DFT results

compound & space group & case & theory & remark & result \\
\hline
24R-silicon carbide & - & silicon self-interstitial & r2SCAN with HSE06 band edges & further charges may be stable & unpaired-electron count n$_{unp}$ at a net charge of +4 0.00; unpaired-electron count n$_{unp}$ at a net charge of +2 0.00; unpaired-electron count n$_{unp}$ at a net charge of +1 1 \\
K$_3$Au$_3$Sb$_2$ & No. 166 & antisite potassium on the gold sublattice & r2SCAN+rVV10 with HSE06 band edges & - & unpaired-electron count n$_{unp}$ at a net charge of +1 1; unpaired-electron count n$_{unp}$ at a net charge of 0 0.00 \\
γ-boron & - & vacancy, site 4g at 0.33 0.98 0 & r2SCAN with HSE06 band edges & - & unpaired-electron count n$_{unp}$ at a net charge of +1 0.00; unpaired-electron count n$_{unp}$ at a net charge of 0 1; unpaired-electron count n$_{unp}$ at a net charge of -1 0.00 \\
ordered Zr$_{0.5}$Ti$_{0.5}$O$_2$ & No. 13 & substitutional aluminum impurity at the zirconium site & r2SCAN with HSE06 band edges & further charges may be stable & unpaired-electron count n$_{unp}$ at a net charge of +1 2; unpaired-electron count n$_{unp}$ at a net charge of -1 0.00 \\
Sr$_3$B$_2$S$_6$ & No. 15 & substitutional chlorine impurity at the sulfur site, site 8f at 0.22 0.31 0.78 & r2SCAN with HSE06 band edges & - & unpaired-electron count n$_{unp}$ at a net charge of +1 0.00; unpaired-electron count n$_{unp}$ at a net charge of 0 1; unpaired-electron count n$_{unp}$ at a net charge of -1 0.00 \\
CdZnSe2 & Pmn21 & interstitial Se & r2SCAN+rVV10 with HSE06 band edges & - & unpaired-electron count n$_{unp}$ at a net charge of +1 1; unpaired-electron count n$_{unp}$ at a net charge of 0 0.00 \\
lithium orthothioborate (Li$_3$BS$_3$) & No. 62 & substitutional silicon impurity at the boron site & r2SCAN with HSE06 band edges & - & unpaired-electron count n$_{unp}$ at a net charge of +1 0.00; unpaired-electron count n$_{unp}$ at a net charge of 0 1; unpaired-electron count n$_{unp}$ at a net charge of -1 0.00 \\
stannite Cu2ZnSiS4 & I-42m & P on Si's site & r2SCAN with HSE06 band edges & - & unpaired-electron count n$_{unp}$ at a net charge of +1 0.00; unpaired-electron count n$_{unp}$ at a net charge of 0 1; unpaired-electron count n$_{unp}$ at a net charge of -1 0.00 \\
Cu2InAlTe4 & I-4 & Cu on In's site & r2SCAN+rVV10 with HSE06 band edges & - & unpaired-electron count n$_{unp}$ at a net charge of 0 0.00; unpaired-electron count n$_{unp}$ at a net charge of -1 1; unpaired-electron count n$_{unp}$ at a net charge of -2 0.00 \\
NaVO$_2$F$_2$ & No. 4 & antisite oxygen on the fluorine sublattice, site 2a at 0.12 1.0 0.89 & r2SCAN with HSE06 band edges & - & unpaired-electron count n$_{unp}$ at a net charge of +3 0.00; unpaired-electron count n$_{unp}$ at a net charge of +2 1; unpaired-electron count n$_{unp}$ at a net charge of +1 0.00; unpaired-electron count n$_{unp}$ at a net charge of -1 0.00 \\
BaLaAgSe$_2$S & No. 63 & substitutional magnesium impurity at the lanthanum site & r2SCAN+rVV10 with HSE06 band edges & further charges may be stable & unpaired-electron count n$_{unp}$ at a net charge of 0 1; unpaired-electron count n$_{unp}$ at a net charge of -1 0.00 \\
Sr2VN3 & C2/c & Ni on V's site & r2SCAN with HSE06 band edges & further charges may be stable & unpaired-electron count n$_{unp}$ at a net charge of +2 1; unpaired-electron count n$_{unp}$ at a net charge of +1 0.00; unpaired-electron count n$_{unp}$ at a net charge of -2 3 \\